compound	space group	case	theory	remark	result	experimental value
monoclinic K6Ni2O5 (potassium nickel oxide)	No. 12	-	PBE+U	-	ΔE_f -1.29 eV/atom	-
monoclinic ZrGeO4	No. 4	-	rigid-ion Morse (force field)	doubtful: it relaxed to a cell whose proportions differ from the given one's by over 8%	bulk modulus B_0 258 GPa	ZrGeO4 (I41/a): bulk modulus 238 GPa
SrCeO3	P3m1	-1% biaxial strain in the (0001) plane	PBEsol0	-	calculated band-gap energy 4.31 eV	-
monoclinic ordered Mg0.25Zn0.75S0.75Se0.25	No. 6	-	PBE	-	length of lattice vector a 6.425 Å; lattice parameter b 3.946 Å; c-axis lattice parameter 6.866 Å; theoretical density 3.773 g/cm^3; nearest-neighbor distance averaged over all atoms 2.383 Å; β (conventional cell) 90.02 °	-
Hf3Nb3C4	P3m1	at 4 GPa	SCAN	-	average DOS within approximately ±0.2 eV of the Fermi level 0.561 states/eV per atom	-
hexagonal WHfS4 (tungsten hafnium sulfide)	No. 187	-	SevenNet-l3i5 (machine-learned potential)	doubtful: it includes the strain energy of another functional's geometry	ΔE_f -1.04 eV/atom	-
rhombohedral Ag3Cu2AuSn2 intermetallic	No. 160	-	MACE-MPA-0 (machine-learned potential)	-	elastic stiffness constant C11 110.1 GPa; elastic stiffness constant C12 79.28 GPa; elastic stiffness constant C13 68.00 GPa; elastic stiffness constant C33 117.9 GPa; elastic stiffness constant C44 2.87 GPa	-
Sc4AgPb	P-6m2	-	SevenNet-0 (machine-learned potential)	-	ΔE_f -0.31 eV/atom	-
SnSi4	Cm	+1.2% biaxial strain in the (001) plane	PBEsol	-	volume 23.1 Å3/atom	-
orthorhombic CrMoN2 (chromium molybdenum nitride)	No. 25	-	SevenNet-0 (machine-learned potential)	-	bulk modulus B_0 342 GPa	-
GeSiO4	P1	P1 order with 25% unlike pairs	PBE	doubtful: the cells may differ in a second way, such as a distortion that only some of them made, so their differences needn't come from the stated change	theoretical density 2.804 g/cm^3; nearest-neighbor distance averaged over all atoms 1.682 Å	-
BaCaCd2Si2	Pmm2	-	RPBE	-	average DOS within approximately ±0.2 eV of the Fermi level 0.372 states/eV per atom	-